Calculations on vacancy-compensated Gd-doped Hf0.5Zr0.5O2 (monoclinic, P21/c) with 18.8% Gd on cation sites and 4.69% vacancies on O sites (relaxed lattice parameters and positions (zero stress), one Hf13Zr13Gd6O61 SQS, no configurational averaging) with r²SCAN+rVV10 yield a mass density of 7.845 g/cc and an effective frequency of the polar phonons of 331 cm-1. With PBEsol, we obtain for the amorphous phase of Ir80N20 (melt-quench model) (remark: some light atoms bonded to each other; a learned potential made the glass) a mass density of 18.3 g/cc.